Computed values

Within r2SCAN, a Ga atom (bonded to 4 O; 3.68 Å from the defect) at an O vacancy holding one H (charge +1; as H on metal; the missing O was bonded to 3 Ga; nearest metals Ga at 1.8 Å, Ga at 2.1 Å, Ga at 2.4 Å, Ga at 3.2 Å and Ga at 3.5 Å) in amorphous form of Ga2O3 (remark: not checked against measurements; a learned potential made the glass; without the cell's charged background, about 0.2 eV higher per unit of positive charge; with the core hole its sign may differ) is found to have a Ga 1s binding energy shift in the initial-state approximation, relative to the Ga mean in the pristine film of -0.15 eV and an initial-state Ga 1s core-level binding energy shift relative to the same atom in the defect-free structure of 0.09 eV.
A Ga atom (bonded to 4 O; 3.96 Å from the defect) at interstitial H (charge -1; as H on metal; nearest metals Ga at 1.6 Å, Zn at 1.9 Å, Ga at 3.0 Å, Ga at 3.3 Å and Ga at 3.6 Å) in amorphous ternary oxide containing gallium and zinc in a mole ratio of 2 to 1 was studied in r2SCAN (remark: not checked against measurements; a learned potential made the glass; usually not the lowest form at this charge; includes a lasting rearrangement of the glass; without the cell's charged background, about 0.2 eV higher per unit of positive charge; with the core hole its sign may differ), where its Ga 1s binding energy shift in the initial-state approximation, relative to the Ga mean in the pristine film equals 0.13 eV and its initial-state Ga 1s core-level binding energy shift relative to the same atom in the defect-free structure equals -0.07 eV.
A Ga atom (bonded to 4 O; to 5 O without the defect; 2.38 Å from the defect) at an O vacancy (charge +2; the missing O was bonded to 2 Ga and 1 Zn; nearest metals Ga at 1.6 Å, Ga at 2.4 Å, Zn at 2.7 Å, Ga at 3.0 Å and Ga at 3.5 Å) in amorphous InGaZnO_x (In/Ga/Zn molar ratio 1/4/1) was studied in r2SCAN (remark: not checked against measurements; a learned potential made the glass; includes a lasting rearrangement of the glass; without the cell's charged background, about 0.2 eV higher per unit of positive charge; with the core hole its sign may differ), where its Ga 1s binding energy shift in the initial-state approximation, relative to the Ga mean in the pristine film equals 0.25 eV and its initial-state Ga 1s core-level binding energy shift relative to the same atom in the defect-free structure equals 0.22 eV.
Within r2SCAN, a Ga atom (bonded to 4 O; 3.85 Å from the defect) at an O vacancy with one H 3.9 Å away (charge -1; as H on metal; the missing O was bonded to 2 Ga and 1 Zn; the metals nearest to the vacant site are Zn at 1.2 Å, Ga at 1.8 Å, Ga at 2.2 Å, Zn at 3.1 Å and Zn at 3.6 Å) in amorphous InGaZnO_x (In/Ga/Zn molar ratio 1/3/2) (remark: not checked against measurements; a learned potential made the glass; metals trap two of the electrons, and in HSE06 such forms are almost never as stable as charge +1; includes a lasting rearrangement of the glass; without the cell's charged background, about 0.2 eV higher per unit of positive charge; with the core hole its sign may differ) is found to have a Ga 1s binding energy shift in the initial-state approximation, relative to the Ga mean in the pristine film of -0.19 eV and an initial-state Ga 1s core-level binding energy shift relative to the same atom in the defect-free structure of -0.18 eV.
A Ga atom (bonded to 4 O; 2.41 Å from the defect) at interstitial H (charge -1; as a hydroxyl; nearest metals Ga at 2.4 Å, Ga at 2.8 Å, Zn at 2.8 Å, In at 2.9 Å and In at 3.1 Å) in amorphous In-Ga-Zn oxide (In:Ga:Zn = 2:3:1) was studied in r2SCAN (remark: not checked against measurements; a learned potential made the glass; it may ionize in a larger cell; metals trap two of the electrons, and in HSE06 such forms are almost never as stable as charge +1; includes a lasting rearrangement of the glass; without the cell's charged background, about 0.2 eV higher per unit of positive charge; with the core hole its sign may differ), where its Ga 1s binding energy shift in the initial-state approximation, relative to the Ga mean in the pristine film equals 0.38 eV and its initial-state Ga 1s core-level binding energy shift relative to the same atom in the defect-free structure equals 0.24 eV.
A Ga atom (bonded to 5 O; 3.25 Å from the defect) at interstitial H (charge +1; as a hydroxyl; nearest metals Ga at 2.2 Å, Ga at 2.4 Å, Ga at 2.5 Å, In at 2.9 Å and Ga at 3.3 Å) in amorphous ternary oxide containing indium and gallium in a mole ratio of 1 to 2 was studied in r2SCAN (remark: not checked against measurements; a learned potential made the glass; without the cell's charged background, about 0.2 eV higher per unit of positive charge; with the core hole its sign may differ), where its Ga 1s binding energy shift in the initial-state approximation, relative to the Ga mean in the pristine film equals -0.12 eV and its initial-state Ga 1s core-level binding energy shift relative to the same atom in the defect-free structure equals 0.21 eV.
Within r2SCAN, a Ga atom (bonded to 4 O; 3.22 Å from the defect) at an O vacancy (charge 0; the missing O was bonded to 3 Ga; nearest metals Ga at 1.3 Å, Ga at 1.4 Å, Ga at 3.0 Å, Ga at 3.2 Å and Ga at 3.5 Å) in amorphous ternary oxide containing gallium and zinc in a mole ratio of 5 to 1 (remark: not checked against measurements; a learned potential made the glass; includes a lasting rearrangement of the glass; with the core hole its sign may differ) is found to have a Ga 1s binding energy shift in the initial-state approximation, relative to the Ga mean in the pristine film of 0.19 eV and an initial-state Ga 1s core-level binding energy shift relative to the same atom in the defect-free structure of 0.48 eV.
Within r2SCAN, a Ga atom (neighbours O at 1.84, 1.87 and 1.87 Å; H at 1.54 Å; nearest metal Ga at 3.13 Å; 1.54 Å from the defect) at an O vacancy holding two H (charge 0; as two H on metals; the missing O was bonded to 1 In and 2 Ga; nearest metals Ga at 2.0 Å, In at 2.0 Å, Ga at 2.4 Å, Ga at 3.0 Å and Ga at 3.2 Å) in amorphous ternary oxide containing indium and gallium in a mole ratio of 1 to 5 (remark: not checked against measurements; a learned potential made the glass; with the core hole its sign may differ) is found to have a Ga 1s binding energy shift in the initial-state approximation, relative to the Ga mean in the pristine film of 0.23 eV and an initial-state Ga 1s core-level binding energy shift relative to the same atom in the defect-free structure of 0.01 eV.
Within r2SCAN, a Ga atom (with a share of the trapped electrons; neighbours O at 1.85, 1.87 and 1.90 Å; nearest metal In at 2.80 Å; 1.52 Å from the defect) at an O vacancy with one H 2.1 Å away (charge -1; as H on metal; the missing O was bonded to 2 In and 1 Ga; the metals nearest to the vacant site are Ga at 1.5 Å, In at 1.7 Å, In at 2.3 Å, Ga at 3.8 Å and In at 3.9 Å) in amorphous In-Ga-Zn oxide (In:Ga:Zn = 2:1:1) (remark: not checked against measurements; a learned potential made the glass; metals trap two of the electrons, and in HSE06 such forms are almost never as stable as charge +1; without the cell's charged background, about 0.2 eV higher per unit of positive charge; with the core hole its sign may differ) is found to have a Ga 1s binding energy shift in the initial-state approximation, relative to the Ga mean in the pristine film of 0.16 eV and an initial-state Ga 1s core-level binding energy shift relative to the same atom in the defect-free structure of 0.32 eV.
Within r2SCAN, a Ga atom (bonded to 4 O; 3.83 Å from the defect) at an O vacancy (charge +2; the missing O was bonded to 1 Ga and 3 Zn; nearest metals Ga at 2.2 Å, Zn at 2.7 Å, Zn at 2.8 Å, Zn at 2.8 Å and Zn at 3.1 Å) in amorphous ternary oxide containing gallium and zinc in a mole ratio of 1 to 1 (remark: not checked against measurements; a learned potential made the glass; includes a lasting rearrangement of the glass; without the cell's charged background, about 0.2 eV higher per unit of positive charge; with the core hole its sign may differ) is found to have a Ga 1s binding energy shift in the initial-state approximation, relative to the Ga mean in the pristine film of 0.07 eV and an initial-state Ga 1s core-level binding energy shift relative to the same atom in the defect-free structure of 0.04 eV.
Within r2SCAN, a Ga atom (bonded to 4 O; 2.79 Å from the defect) at interstitial H (charge +1; as a hydroxyl; nearest metals In at 2.6 Å, In at 2.7 Å, In at 2.7 Å, Ga at 2.8 Å and In at 3.0 Å) in amorphous InGaZnO_x (In/Ga/Zn molar ratio 3/2/1) (remark: not checked against measurements; a learned potential made the glass; without the cell's charged background, about 0.2 eV higher per unit of positive charge; with the core hole its sign may differ) is found to have a Ga 1s binding energy shift in the initial-state approximation, relative to the Ga mean in the pristine film of 0.14 eV and an initial-state Ga 1s core-level binding energy shift relative to the same atom in the defect-free structure of -0.17 eV.
A Ga atom (bonded to 4 O; 3.47 Å from the defect) at an O vacancy with one H 4.0 Å away (charge -1; as H on metal; the missing O was bonded to 1 Ga and 2 Zn; the metals nearest to the vacant site are Zn at 1.4 Å, Zn at 1.7 Å, Ga at 2.1 Å, Ga at 3.1 Å and Zn at 3.2 Å) in amorphous ternary oxide containing gallium and zinc in a mole ratio of 1 to 2 was studied in r2SCAN (remark: not checked against measurements; a learned potential made the glass; metals trap two of the electrons, and in HSE06 such forms are almost never as stable as charge +1; without the cell's charged background, about 0.2 eV higher per unit of positive charge; with the core hole its sign may differ), where its Ga 1s binding energy shift in the initial-state approximation, relative to the Ga mean in the pristine film equals 0.44 eV and its initial-state Ga 1s core-level binding energy shift relative to the same atom in the defect-free structure equals 0.04 eV.
A Ga atom (with a share of the trapped electrons; neighbours O at 1.87, 1.87 and 1.89 Å; nearest metal Ga at 2.50 Å; 1.58 Å from the defect) at an O vacancy with one H 2.3 Å away (charge -1; as H on metal; the missing O was bonded to 2 Ga and 1 Zn; the metals nearest to the vacant site are Ga at 1.6 Å, Ga at 1.8 Å, Zn at 2.5 Å, Zn at 2.9 Å and Zn at 3.3 Å) in amorphous ternary oxide containing gallium and zinc in a mole ratio of 1 to 5 was studied in r2SCAN (remark: not checked against measurements; a learned potential made the glass; metals trap two of the electrons, and in HSE06 such forms are almost never as stable as charge +1; without the cell's charged background, about 0.2 eV higher per unit of positive charge; with the core hole its sign may differ), where its Ga 1s binding energy shift in the initial-state approximation, relative to the Ga mean in the pristine film equals -0.12 eV and its initial-state Ga 1s core-level binding energy shift relative to the same atom in the defect-free structure equals 0.08 eV.
Within r2SCAN, a Ga atom (bonded to 4 O; 3.89 Å from the defect) at interstitial H (charge -1; as H on metal; nearest metals In at 1.8 Å, In at 2.1 Å, In at 3.1 Å, Ga at 3.3 Å and Ga at 3.3 Å) in amorphous ternary oxide containing indium and gallium in a mole ratio of 1 to 1 (remark: not checked against measurements; a learned potential made the glass; usually not the lowest form at this charge; includes a lasting rearrangement of the glass; without the cell's charged background, about 0.2 eV higher per unit of positive charge; with the core hole its sign may differ) is found to have a Ga 1s binding energy shift in the initial-state approximation, relative to the Ga mean in the pristine film of 0.13 eV and an initial-state Ga 1s core-level binding energy shift relative to the same atom in the defect-free structure of 0.04 eV.